{"compound": "TaN (tantalum mononitride)", "space_group": "P-6m2, #187", "system": "In_Ta center", "method": "RPBE on r2SCAN geometries", "remark": "not checked against measurements", "solution energy (against bulk In and bulk Ta) [eV]": 5.08}
{"compound": "single Ag atom inserted into an amorphous SiN:H network with 20 at.% H", "system": "energetically preferred site of each cell, arithmetic mean over cells", "method": "r2SCAN", "remark": "not checked against measurements; the glass is a bond-switching model; the guest binds to a flaw of the glass in some cells", "transition level above valence band (+1/-1) [eV]": 2.23}
{"compound": "first-order saddle point on the gas-phase protolysis pathway from SiH2Cl2 + HBr to SiH2BrCl + HCl", "system": "along the singlet reaction coordinate", "method": "ωB97X-D3(BJ)", "H-Cl distance (forming bond) [Å]": 1.35, "H-Cl Mayer bond order (forming bond)": 0.78}
{"compound": "monoclinic hafnia", "system": "Zr_Hf–Y_Hf, charge 0, spin 1/2, about C1 symmetry, nucleus: Zr with 7 O at 1.99 to 2.26 Å, part of the defect, 3.72 Å from the atom with the most spin", "method": "HSE06", "remark": "the isotropic part is numerically unsure by about 3 MHz; the isotropic part lacks core polarization", "principal ⁹¹Zr hyperfine value (smallest in size) [MHz]": 0.19, "principal ⁹¹Zr hyperfine value (middle in size) [MHz]": 0.57, "principal ⁹¹Zr hyperfine value (largest in size) [MHz]": 0.61}